transition-state theory on ωB97M-V//PBE0-D3(BJ) predicts that the gas-phase reaction La(NEt2)3 + NH3 → La(NH2)(NEt2)2 + HNEt2 (remark: not checked against measurements; the saddle lies below the separated products; the reactants first form a complex; the barrier from the reactants' complex may be much higher) has a log10 of the rate per molecule in s⁻¹ under 100 Pa of the co-reactant (200 °C) of 6.3, a log10 of the rate per molecule in s⁻¹ under 100 Pa of the co-reactant (300 °C) of 5.6 and a log10 of the rate per molecule in s⁻¹ under 100 Pa of the co-reactant (400 °C) of 5.1. transition-state theory on ωB97M(2)//PBE0-D3(BJ) predicts that the gas-phase reaction Rh(OAc)3 + H2 → RhH(OAc)2 + AcOH (remark: not checked against measurements; oxidative addition wasn't searched) has a log10 of the rate per molecule in s⁻¹ under 100 Pa of the co-reactant (200 °C) of -3.8, a log10 of the rate per molecule in s⁻¹ under 100 Pa of the co-reactant (300 °C) of -2.3 and a log10 of the rate per molecule in s⁻¹ under 100 Pa of the co-reactant (400 °C) of -1.3. transition-state theory on ωB97M(2)//PBE0-D3(BJ) gives the gas-phase reaction Ti(C5Me5)(OMe)3 + HF → Ti(C5Me5)F(OMe)2 + MeOH (remark: not checked against measurements; the reactants first form a complex; the barrier from the reactants' complex may be much higher) a log10 of the rate per molecule in s⁻¹ under 100 Pa of the co-reactant (200 °C) of 4.3, a log10 of the rate per molecule in s⁻¹ under 100 Pa of the co-reactant (300 °C) of 3.9 and a log10 of the rate per molecule in s⁻¹ under 100 Pa of the co-reactant (400 °C) of 3.6. transition-state theory on CCSD(T)//PBE0-D3(BJ) gives the gas-phase reaction YI3 + H2O → YI2(OH) + HI (remark: not checked against measurements; the saddle lies below the separated products; the reactants first form a complex; the barrier from the reactants' complex may be much higher) a log10 of the rate per molecule in s⁻¹ under 100 Pa of the co-reactant (200 °C) of 4.3, a log10 of the rate per molecule in s⁻¹ under 100 Pa of the co-reactant (300 °C) of 4.8 and a log10 of the rate per molecule in s⁻¹ under 100 Pa of the co-reactant (400 °C) of 5.2. transition-state theory on r2SCAN-D4//PBE0-D3(BJ) gives the gas-phase reaction Mg(EtCp)2 + NH3 → Mg(EtCp)(NH2) + EtCpH (remark: not checked against measurements; the saddle lies below the separated products; the barrier from the reactants' complex may be much higher) a log10 of the rate per molecule in s⁻¹ under 100 Pa of the co-reactant (200 °C) of -4.2, a log10 of the rate per molecule in s⁻¹ under 100 Pa of the co-reactant (300 °C) of -3.0 and a log10 of the rate per molecule in s⁻¹ under 100 Pa of the co-reactant (400 °C) of -2.1. transition-state theory on ωB97M-V//PBE0-D3(BJ) predicts that the gas-phase reaction TiCp2Me2 + H2O → TiCpMe2(OH) + CpH (remark: not checked against measurements; the barrier from the reactants' complex may be much higher) has a log10 of the rate per molecule in s⁻¹ under 100 Pa of the co-reactant (200 °C) of -8.0, a log10 of the rate per molecule in s⁻¹ under 100 Pa of the co-reactant (300 °C) of -6.1 and a log10 of the rate per molecule in s⁻¹ under 100 Pa of the co-reactant (400 °C) of -4.7. transition-state theory on r2SCAN-D4//PBE0-D3(BJ) gives the gas-phase reaction ZrCp2Me2 + H2O → ZrCpMe2(OH) + CpH (remark: not checked against measurements; the barrier from the reactants' complex may be much higher) a log10 of the rate per molecule in s⁻¹ under 100 Pa of the co-reactant (200 °C) of -5.9, a log10 of the rate per molecule in s⁻¹ under 100 Pa of the co-reactant (300 °C) of -4.4 and a log10 of the rate per molecule in s⁻¹ under 100 Pa of the co-reactant (400 °C) of -3.3. transition-state theory on PBE0-D3(BJ) predicts that the gas-phase reaction SnCp2 + H2O → SnCp(OH) + CpH (remark: not checked against measurements; the barrier from the reactants' complex may be much higher) has a log10 of the rate per molecule in s⁻¹ under 100 Pa of the co-reactant (200 °C) of -1.7, a log10 of the rate per molecule in s⁻¹ under 100 Pa of the co-reactant (300 °C) of -0.9 and a log10 of the rate per molecule in s⁻¹ under 100 Pa of the co-reactant (400 °C) of -0.3. transition-state theory on PBE0-D3(BJ) gives the gas-phase reaction IrF5 + H2 → IrHF4 + HF (remark: not checked against measurements; oxidative addition wasn't searched) a log10 of the rate per molecule in s⁻¹ under 100 Pa of the co-reactant (200 °C) of 4.1, a log10 of the rate per molecule in s⁻¹ under 100 Pa of the co-reactant (300 °C) of 3.9 and a log10 of the rate per molecule in s⁻¹ under 100 Pa of the co-reactant (400 °C) of 3.9. transition-state theory on ωB97M-V//PBE0-D3(BJ) gives the gas-phase reaction Rh(Me-amd)(cod) + H2 → RhH(cod) + HMe-amd (Me-amd: N,N'-dimethylacetamidinato, cod: 1,5-cyclooctadiene) (remark: not checked against measurements; the saddle lies below the separated products; oxidative addition wasn't searched) a log10 of the rate per molecule in s⁻¹ under 100 Pa of the co-reactant (200 °C) of -4.6, a log10 of the rate per molecule in s⁻¹ under 100 Pa of the co-reactant (300 °C) of -3.2 and a log10 of the rate per molecule in s⁻¹ under 100 Pa of the co-reactant (400 °C) of -2.2. transition-state theory on CCSD(T)//PBE0-D3(BJ) predicts that the gas-phase reaction Rh(EtCp)(C2H4)2 + H2 → RhH(C2H4)2 + EtCpH (remark: not checked against measurements; the saddle lies below the separated products; oxidative addition wasn't searched) has a log10 of the rate per molecule in s⁻¹ under 100 Pa of the co-reactant (200 °C) of -15.8, a log10 of the rate per molecule in s⁻¹ under 100 Pa of the co-reactant (300 °C) of -12.3 and a log10 of the rate per molecule in s⁻¹ under 100 Pa of the co-reactant (400 °C) of -9.9. transition-state theory on ωB97M-V//PBE0-D3(BJ) gives the gas-phase reaction SnEt4 + NH3 → SnEt3(NH2) + C2H6 (remark: not checked against measurements; the barrier from the reactants' complex may be much higher) a log10 of the rate per molecule in s⁻¹ under 100 Pa of the co-reactant (200 °C) of -16.4, a log10 of the rate per molecule in s⁻¹ under 100 Pa of the co-reactant (300 °C) of -13.0 and a log10 of the rate per molecule in s⁻¹ under 100 Pa of the co-reactant (400 °C) of -10.6. transition-state theory on CCSD(T)//PBE0-D3(BJ) predicts that the gas-phase reaction GeEt4 + H2S → GeEt3(SH) + C2H6 (remark: not checked against measurements; the barrier from the reactants' complex may be much higher) has a log10 of the rate per molecule in s⁻¹ under 100 Pa of the co-reactant (200 °C) of -19.6, a log10 of the rate per molecule in s⁻¹ under 100 Pa of the co-reactant (300 °C) of -15.6 and a log10 of the rate per molecule in s⁻¹ under 100 Pa of the co-reactant (400 °C) of -12.8. transition-state theory on CCSD(T)//PBE0-D3(BJ) gives the gas-phase reaction SiMe3Cl + H2O → SiMe2Cl(OH) + CH4 (remark: not checked against measurements; the barrier from the reactants' complex may be much higher) a log10 of the rate per molecule in s⁻¹ under 100 Pa of the co-reactant (200 °C) of -18.9, a log10 of the rate per molecule in s⁻¹ under 100 Pa of the co-reactant (300 °C) of -15.1 and a log10 of the rate per molecule in s⁻¹ under 100 Pa of the co-reactant (400 °C) of -12.5. transition-state theory on ωB97M(2)//PBE0-D3(BJ) predicts that the gas-phase reaction V(NEt2)4 + NH3 → V(NH2)(NEt2)3 + HNEt2 (remark: not checked against measurements; the barrier from the reactants' complex may be much higher) has a log10 of the rate per molecule in s⁻¹ under 100 Pa of the co-reactant (200 °C) of -6.9, a log10 of the rate per molecule in s⁻¹ under 100 Pa of the co-reactant (300 °C) of -5.4 and a log10 of the rate per molecule in s⁻¹ under 100 Pa of the co-reactant (400 °C) of -4.4. transition-state theory on PBE0-D3(BJ) gives the gas-phase reaction IrCl(CO)2 + NH3 → Ir(NH2)(CO)2 + HCl (remark: not checked against measurements; the saddle lies below the separated products; a lower saddle may have been missed; the barrier from the reactants' complex may be much higher) a log10 of the rate per molecule in s⁻¹ under 100 Pa of the co-reactant (200 °C) of -2.7, a log10 of the rate per molecule in s⁻¹ under 100 Pa of the co-reactant (300 °C) of -1.8 and a log10 of the rate per molecule in s⁻¹ under 100 Pa of the co-reactant (400 °C) of -1.1.